Cs2ZnF4 (#139); HSE06 (remark: without LO-TO splitting); maximum zone-center phonon frequency (no LO-TO splitting): 375 cm-1
Pb2SiGe2 (Cm), on the lattice of Sn2SiGe2; r²SCAN (remark: without LO-TO splitting); maximum zone-center phonon frequency (no LO-TO splitting): 390 cm-1
Y2ScPt6Pd3 (#12), (010) biaxial strain, ε = +1.5%; r²SCAN (remark: without LO-TO splitting); maximum zone-center phonon frequency (no LO-TO splitting): 204 cm-1
TiRh2In (#225), fixed MgRh2In cell; HSE06 (remark: without LO-TO splitting); maximum zone-center phonon frequency (no LO-TO splitting): 208 cm-1
Cu2TiSTe2 (#12); PBEsol (remark: without LO-TO splitting); maximum zone-center phonon frequency (no LO-TO splitting): 320 cm-1
LiO8 (#8), +4.5% shear, axes [010] and [100]; PBEsol (remark: doubtful: the cells may differ in a second way, such as a distortion that only some of them made, so their differences needn't come from the stated change; without LO-TO splitting); maximum zone-center phonon frequency (no LO-TO splitting): 1509 cm-1
Sc2ZnSnN4 (#6); MACE-MPA-0+D3(BJ) (machine-learned potential) (remark: without LO-TO splitting); maximum zone-center phonon frequency (no LO-TO splitting): 586 cm-1
Ti2V3CN4 (P-6m2); r²SCAN (remark: without LO-TO splitting); maximum zone-center phonon frequency (no LO-TO splitting): 659 cm-1